ordered Hf0.5Zr0.25Ti0.25N in I4/mmm was studied in PET-OMat-S (machine-learned potential), where its incompressibility equals 252 GPa.

AlMo3 in P4/mmm was studied in r²SCAN, where its average volume per atom equals 15 Å3/atom.

Within optB88-vdW, Y2InN3 in P-3m1 is found to have a lowest q = 0 optical phonon frequency ν_opt (minus sign if imaginary) of 92.94 cm-1.

Within GGA-PBEsol, ordered Mg0.5Zn0.5Se in P3m1 is found to have a cell length a of 4.081 Å, a unit-cell edge length c of 6.707 Å, a crystallographic density Dx of 4.251 g/cc, an average nearest-neighbour interatomic distance of 2.472 Å, a minimum first-shell coordination distance d_min of Mg of 2.526 Å and a longest Mg bond length in the first coordination shell of 2.581 Å.